First-principles data

Within SevenNet-l3i5 (machine-learned potential), GeSc$_2$Se$_2$Te$_2$ (space group R$\bar{3}$m) is found to have a C44 of 3.15 GPa, a ν$_H$ of 0.281, a longitudinal sound speed in the polycrystalline material of 2.241 km s⁻¹, a polycrystalline shear wave velocity of 1.238 km s⁻¹ and a θ$_D$ from elastic constants of 132.5 K.
CuPt-ordered GaP$_{0.5}$As$_{0.5}$ was studied in PET-OMat-S (machine-learned potential), where its C44 equals 38.34 GPa, its ν$_H$ equals 0.233, its empirical Vickers hardness estimate equals 6.454 GPa, its longitudinal sound speed in the polycrystalline material equals 5.184 km s⁻¹, its polycrystalline shear wave velocity equals 3.059 km s⁻¹ and its θ$_D$ from elastic constants equals 358.5 K.
Within DFT (PBE), Al2NP (space group P3m1) is found to have a C44 of 51.84 GPa, a ν$_H$ of 0.278, an empirical Vickers hardness estimate of 8.765 GPa, a longitudinal sound speed in the polycrystalline material of 8.370 km s⁻¹, a polycrystalline shear wave velocity of 4.645 km s⁻¹ and a θ$_D$ from elastic constants of 620.9 K.
Within Stillinger-Weber (force field), Cd$_6$S$_4$SeTe (space group P3m1) is found to have a C44 of 31.72 GPa, a ν$_H$ of 0.251, a longitudinal sound speed in the polycrystalline material of 4.414 km s⁻¹, a polycrystalline shear wave velocity of 2.546 km s⁻¹ and a θ$_D$ from elastic constants of 281.7 K.
Within PET-MAD-S 1.6+D3(BJ) (machine-learned potential), ordered Ga$_{0.75}$In$_{0.25}$Sb (space group P3m1) is found to have a C44 of 22.03 GPa, a ν$_H$ of 0.264, an empirical Vickers hardness estimate of 4.092 GPa, a longitudinal sound speed in the polycrystalline material of 3.874 km s⁻¹, a polycrystalline shear wave velocity of 2.194 km s⁻¹ and a θ$_D$ from elastic constants of 234.0 K.
Within MACE-MPA-0 (machine-learned potential), Zr$_2$FePt$_3$ intermetallic (space group R$\bar{3}$m) is found to have a C44 of 66.54 GPa, a ν$_H$ of 0.310, a longitudinal sound speed in the polycrystalline material of 4.839 km s⁻¹, a polycrystalline shear wave velocity of 2.537 km s⁻¹ and a θ$_D$ from elastic constants of 328.1 K.
NaAgSe (sodium silver selenide) (space group P4/nmm) was studied in PET-MAD-S 1.6+D3(BJ) (machine-learned potential), where its C44 equals 11.73 GPa, its ν$_H$ equals 0.357, its longitudinal sound speed in the polycrystalline material equals 3.361 km s⁻¹, its polycrystalline shear wave velocity equals 1.583 km s⁻¹ and its θ$_D$ from elastic constants equals 187.1 K.
AgNO$_3$ (space group R$\bar{3}$c) was studied in MACE-MPA-0 (machine-learned potential) (remark: doubtful: it relaxed to a cell whose proportions differ from the given one's by over 8%), where its C44 equals 4.98 GPa.
Within EAM (force field), Fe$_2$Co$_7$Pt intermetallic (space group P3m1) is found to have a C44 of 56.92 GPa, a ν$_H$ of 0.364, a longitudinal sound speed in the polycrystalline material of 4.851 km s⁻¹, a polycrystalline shear wave velocity of 2.241 km s⁻¹ and a θ$_D$ from elastic constants of 332.5 K.
Within DFT (PBEsol), NaCl-type CSc is found to have a C44 of 57.09 GPa, a ν$_H$ of 0.293, a longitudinal sound speed in the polycrystalline material of 8.417 km s⁻¹, a polycrystalline shear wave velocity of 4.556 km s⁻¹ and a θ$_D$ from elastic constants of 652.7 K.
ScY2N3 (space group P-3m1) (on the lattice of GdY2N3) was studied in MACE-MPA-0 (machine-learned potential), where its C44 equals 89.83 GPa, its ν$_H$ equals 0.158, its longitudinal sound speed in the polycrystalline material equals 6.981 km s⁻¹, its polycrystalline shear wave velocity equals 4.449 km s⁻¹ and its θ$_D$ from elastic constants equals 589.3 K.
ordered InP$_{0.2}$As$_{0.2}$Sb$_{0.6}$ (space group R3m) was studied in PET-MAD-S 1.6 (machine-learned potential), where its C44 equals 19.70 GPa.
Mn$_3$Cu$_3$CdAl$_5$ intermetallic (space group P4mm) was studied in MACE-MPA-0 (machine-learned potential), where its C44 equals 82.90 GPa.
RhCu$_5$Al$_2$ intermetallic (space group R$\bar{3}$m) was studied in PET-OMat-S (machine-learned potential), where its C44 equals 32.28 GPa, its ν$_H$ equals 0.400, its longitudinal sound speed in the polycrystalline material equals 4.963 km s⁻¹, its polycrystalline shear wave velocity equals 2.029 km s⁻¹ and its θ$_D$ from elastic constants equals 292.9 K.
Ta2CuNiAl8 (space group P4/mmm) was studied in SevenNet-l3i5 (machine-learned potential), where its C44 equals 60.03 GPa.
Within MACE-MPA-0 (machine-learned potential), Al3V3N8 (space group P-6) is found to have a C44 of 36.23 GPa, a ν$_H$ of 0.371, a longitudinal sound speed in the polycrystalline material of 7.626 km s⁻¹, a polycrystalline shear wave velocity of 3.458 km s⁻¹ and a θ$_D$ from elastic constants of 495.8 K.
ordered Mg$_{0.4}$Zn$_{0.6}$O (space group R3m) was studied in rigid-ion Morse (force field), where its C44 equals 29.94 GPa.
CLiNS (space group P6$_3$mc) was studied in PET-MAD-S 1.6 (machine-learned potential), where its C44 equals 3.08 GPa, its ν$_H$ equals 0.357, its longitudinal sound speed in the polycrystalline material equals 4.292 km s⁻¹, its polycrystalline shear wave velocity equals 2.026 km s⁻¹ and its θ$_D$ from elastic constants equals 248.0 K.
BrNZn$_2$ (space group P3m1) was studied in PET-OMAD-S+D3(BJ) (machine-learned potential), where its C44 equals 1.41 GPa and its ν$_H$ equals 0.392.
LuCoMnO$_4$ (lutetium cobalt manganese oxide) (space group R3m) was studied in PET-OMat-S (machine-learned potential), where its C44 equals 63.37 GPa.
Within SevenNet-l3i5 (machine-learned potential), ClIn$_2$PPd$_3$ (space group R3m) is found to have a C44 of 15.15 GPa.
AsCaCo$_2$P (space group I4mm) was studied in MACE-MPA-0 (machine-learned potential) (remark: doubtful: it relaxed to a cell whose proportions differ from the given one's by over 8%), where its C44 equals 29.30 GPa, its ν$_H$ equals 0.299, its longitudinal sound speed in the polycrystalline material equals 4.216 km s⁻¹, its polycrystalline shear wave velocity equals 2.258 km s⁻¹ and its θ$_D$ from elastic constants equals 297.7 K.
Within PET-OMat-S (machine-learned potential), HfVN$_2$ (hafnium vanadium nitride) (space group P4/mmm) (remark: not the ground state) is found to have a C44 of 93.47 GPa, a ν$_H$ of 0.265, a longitudinal sound speed in the polycrystalline material of 6.404 km s⁻¹, a polycrystalline shear wave velocity of 3.620 km s⁻¹ and a θ$_D$ from elastic constants of 547.0 K.
Within PET-OMAD-S+D3(BJ) (machine-learned potential), SbScSe$_3$ (space group R3m) is found to have a C44 of 34.21 GPa and a ν$_H$ of 0.249.
Within PET-OMat-S (machine-learned potential), CoRu$_2$Si$_6$ (cobalt ruthenium silicide) (space group P$\bar{3}$m1) is found to have a C44 of 62.16 GPa, a ν$_H$ of 0.390, a longitudinal sound speed in the polycrystalline material of 6.256 km s⁻¹, a polycrystalline shear wave velocity of 2.654 km s⁻¹ and a θ$_D$ from elastic constants of 366.7 K.
Within MACE-MPA-0 (machine-learned potential), Cs$_2$InBiCl$_6$ (cesium indium bismuth chloride) (space group P4/mmm) is found to have a C44 of 2.51 GPa, a ν$_H$ of 0.347, a longitudinal sound speed in the polycrystalline material of 2.799 km s⁻¹, a polycrystalline shear wave velocity of 1.353 km s⁻¹ and a θ$_D$ from elastic constants of 136.3 K.
Within DFT-LDA, B$_2$NP (space group P$\bar{6}$m2) is found to have a C44 of 9.64 GPa and a ν$_H$ of 0.278.
Within PBE+D3(BJ), ordered ZrSe$_{0.5}$Te$_{1.5}$ (space group P3m1) is found to have a C44 of 6.37 GPa and a ν$_H$ of 0.323.
Ti$_3$AlSi$_2$ (titanium aluminum silicide) (space group P6$_3$/mmc) was studied in PET-MAD-S 1.6 (machine-learned potential), where its C44 equals 105.7 GPa.
AuGaSeTe (space group P3m1) was studied in PET-MAD-S 1.6 (machine-learned potential), where its C44 equals 1.04 GPa and its ν$_H$ equals 0.429.
Within SevenNet-0 (machine-learned potential), NaBiO$_2$ (sodium bismuth oxide) (space group R$\bar{3}$m) is found to have a C44 of 22.08 GPa, a ν$_H$ of 0.288, a longitudinal sound speed in the polycrystalline material of 3.791 km s⁻¹, a polycrystalline shear wave velocity of 2.069 km s⁻¹ and a θ$_D$ from elastic constants of 275.1 K.
Experiment gives NTi (Fm-3m) a C44 of 163 GPa (cubic), a Poisson's ratio of 0.25, a longitudinal speed of sound of 9.4 km/s (Brillouin scattering), a transverse speed of sound of 5.72 km/s (Brillouin scattering) and a Debye temperature of 650 K. rock-salt NTi was studied in PBE+rVV10L, where its C44 equals 164.0 GPa, its ν$_H$ equals 0.229, its longitudinal sound speed in the polycrystalline material equals 10.02 km s⁻¹, its polycrystalline shear wave velocity equals 5.946 km s⁻¹ and its θ$_D$ from elastic constants equals 924.1 K.